monoclinic Ta3Mo in No. 12, (100) facet, 9.2 Å slab / N12 / work function 4.40 eV
orthorhombic LaPd2Rh2Hg in No. 44 / LDA (VWN) (remark: doubtful: it includes the strain energy of another functional's geometry) / energy of mixing from LaPd4Hg and LaRh4Hg in the F-43m structure 34.96 meV/atom